According to HSE06 hybrid DFT, PbCs₂F₆ [Fm-3m] has a theoretical lowest direct bandgap of 5.837 eV.

At the AM05 level, B5AlN4P2 [R3] (-1% biaxial strain in the (0001) plane) shows a theoretical lowest direct bandgap of 2.511 eV.

At the DD-r2SCANH level, C₂H₉N₄O₄As [Cc] shows a theoretical lowest direct bandgap of 8.674 eV.

According to ωB97X, CBr₃F₃Ge [C2/m] (pressure: 3 GPa) has a theoretical lowest direct bandgap of 9.578 eV.

According to vdW-DF2, Al₄GaB₃N₈ [P3m1] has a theoretical lowest direct bandgap of 1.334 eV.

According to r2SCAN meta-GGA, Si₂CN₄ [Aea2] (-4.5% equibiaxial strain in (010)) has a theoretical lowest direct bandgap of 4.837 eV.

According to r2SCAN meta-GGA, PbSnS2 [Amm2] (+2% biaxial strain in the (001) plane, other dimensions held) (remark: doubtful: the k-points may have missed a band edge, or a crossing of bands) has a theoretical lowest direct bandgap of 1.480 eV.

At the GW (G₀W₀@HSE06) level, AuK₅O₂Se [P4/mmm] shows a theoretical lowest direct bandgap of 3.235 eV.

According to LMBJ, Zn₂CdSeTe₂ [P3m1] has a theoretical lowest direct bandgap of 1.397 eV.

According to rVV10, C3I6 [P-1] (on the lattice of C3Br6) (remark: doubtful: the gap is so narrow that the bands may be crossed or inverted) has a theoretical lowest direct bandgap of 0.453 eV.

According to HSE06 hybrid DFT, HfGeO₄ [I-4m2] (at the lattice parameters of TiGeO₄) has a theoretical lowest direct bandgap of 6.370 eV, a Hill shear modulus of 36.91 GPa, a Young's modulus E in the Hill approximation of 106.5 GPa, a second-order elastic constant C11 of 523.6 GPa, a second-order elastic constant C12 of 215.2 GPa and a second-order elastic constant C13 of 248.9 GPa.

At the HSE06 hybrid DFT level, PbGe₂SeTe₂ [I4/mmm] shows a theoretical lowest direct bandgap of 0.842 eV.

According to HSE06+D3(BJ), C₁₄H₄O₁₂ [P-1] has a theoretical lowest direct bandgap of 3.255 eV and a hole conductivity effective mass (directional harmonic mean) of 1.732 m_0.

According to LDA (VWN), SnAsS₃ [C2/m] has a theoretical lowest direct bandgap of 1.345 eV.

According to RS-DDH+SOC, AuNa₂K₃O₂Te [P-4m2] (-1% equibiaxial strain in (001)) has a theoretical lowest direct bandgap of 3.799 eV.

According to MVS, SrHOF [P63mc] (+1.5% shear strain between [1-100] and [11-20]) has a theoretical lowest direct bandgap of 5.807 eV.

According to r2SCAN0, C6H5AsO3 [P21/m] (at 1 GPa) has a theoretical lowest direct bandgap of 4.039 eV.

At the HSE06+D3 level, Zr₃TiSSe₇ [P3m1] (+2.4% equibiaxial strain in (0001)) shows a theoretical lowest direct bandgap of 0.959 eV, an E_strained − E_unstrained of 12.25 meV atom⁻¹ and a mean in-plane stress (negative in compression) of 3.094 GPa.

At the r2SCAN meta-GGA level, CdPb₃Se₄ [P4/mmm] (+2% equibiaxial strain in (100)) (remark: doubtful: the gap is so narrow that the bands may be crossed or inverted) shows a theoretical lowest direct bandgap of 0.662 eV.

At the ωB97X level, SnGaBa₂As [P2₁/m] shows a theoretical lowest direct bandgap of 4.694 eV.

At the MVS level, C₁₀H₁₀Br₂O₂ [Cc] shows a theoretical lowest direct bandgap of 2.029 eV.

At the HSE06+D3 level, Se₂S [P2₁] (-1.2% equibiaxial strain in (001)) shows a theoretical lowest direct bandgap of 2.576 eV, a hole conductivity effective mass (directional harmonic mean) of 1.196 m_0, an E_strained − E_unstrained of 0.446 meV atom⁻¹ and a mean in-plane stress (negative in compression) of -0.129 GPa.

At the MS0 level, Sr₁₀N₄SeS₃ [P1] (-3% equibiaxial strain in (010)) shows a theoretical lowest direct bandgap of 1.403 eV.

At the rVV10 level, C₆H₂Br₂N₂O [P2₁2₁2₁] (pressure: 4 GPa) shows a theoretical lowest direct bandgap of 1.580 eV.